1. Ti3Cr5 [Im-3m, cubic]: DFT (LDA) average DOS within approximately ±0.4 eV of the Fermi level 1.480 states/eV per atom
2. B2 TiRu [Pm-3m, cubic], W incorporated on the Ru sublattice, substituted fraction x = 1/16: DFT-HSE06 average DOS within approximately ±0.4 eV of the Fermi level 0.195 states/eV per atom
3. MoReSn2S8 [P1], In substituting for Sn (site 1 of 2), 1 in 6: r²SCAN+rVV10 average DOS within approximately ±0.4 eV of the Fermi level 0.342 states/eV per atom
4. Ca6VO8 [Fm-3m]: BLYP average DOS within approximately ±0.4 eV of the Fermi level 0.270 states/eV per atom, spin polarization near E_F 99.66 %, maximum local spin moment 0.940 μ_B
5. Ca3Ni8In [R3m, rhombohedral], Mn incorporated on the Ni sublattice (site 3 of 4), doped with 12.5% manganese: DFT-PBEsol average DOS within approximately ±0.4 eV of the Fermi level 0.770 states/eV per atom, spin polarization near E_F -8.13 %, total magnetization of the cell 4.033 μ_B, maximum local spin moment 3.181 μ_B
6. MnAl [P4/mmm]: DFT-r2SCAN average DOS within approximately ±0.4 eV of the Fermi level 0.504 states/eV per atom, spin polarization near E_F -44.48 %, maximum local spin moment 2.640 μ_B; vs measured: MnAl (τ, P4/mmm): ordered moment = 1.94 μB (for Mn)
7. InTe [Fm-3m], Bi substituting for In, 1 in 16: DFT-PBEsol average DOS within approximately ±0.4 eV of the Fermi level 0.441 states/eV per atom
8. Co2Al5 [P63/mmc, hexagonal]: revTPSS (remark: doubtful: the average over energy may be far from the value at the Fermi level itself, and can even change the other way) average DOS within approximately ±0.4 eV of the Fermi level 0.281 states/eV per atom
9. CaCu4As2 [P42/mnm, tetragonal]: MS0 average DOS within approximately ±0.4 eV of the Fermi level 0.227 states/eV per atom
10. La3Se2S [P-3m1, trigonal], neutral Kr in an interstitial position, simulation box of 24 atoms: DFT-PBEsol average DOS within approximately ±0.4 eV of the Fermi level 0.533 states/eV per atom
11. Ca2MgPt4Si3 [P-4m2, tetragonal]: r²SCAN+rVV10 average DOS within approximately ±0.4 eV of the Fermi level 0.482 states/eV per atom
12. Sc2IrCu [Fm-3m], neutral Sc-on-Ir antisite, 32-atom cell: r²SCAN+SOC average DOS within approximately ±0.4 eV of the Fermi level 0.570 states/eV per atom
13. HfTi2Ga2 [P4/mbm, tetragonal], Hg incorporated on the Ga sublattice, doped with 25% mercury: DFT-r2SCAN average DOS within approximately ±0.4 eV of the Fermi level 0.974 states/eV per atom
14. Ca3Mg4Ge4 [C2/m], neutral Mg vacancy, 33-atom cell: DFT-r2SCAN average DOS within approximately ±0.4 eV of the Fermi level 0.208 states/eV per atom
15. Hf3Zr3In [P63/m, hexagonal], Sc incorporated on the Zr sublattice, substituted fraction x = 1/12: DFT-PBEsol average DOS within approximately ±0.4 eV of the Fermi level 1.050 states/eV per atom
16. SrNiCu2 [R3m, rhombohedral]: SCAN+rVV10 average DOS within approximately ±0.4 eV of the Fermi level 0.498 states/eV per atom